| Formula | Space group | System | Theory | Remark | Result |
|---|---|---|---|---|---|
| Cs3KS2 | P-4m2 | - | PET-OMAD-S (machine-learned potential) | without LO-TO splitting | ω_max(Γ) 174 cm-1 |
| hexagonal MgZn5 | P-6m2 | - | mBEEF | - | cell volume per atom 16 A^3/atom |
| rhombohedral ordered AlP0.75As0.25 | R3m | - | LAK | - | E_f -0.7 eV atom⁻¹ |
| Zr2CO | R-3m | -0.5% uniaxial strain along [0001] | PBEsol | - | cell volume per atom 12 A^3/atom |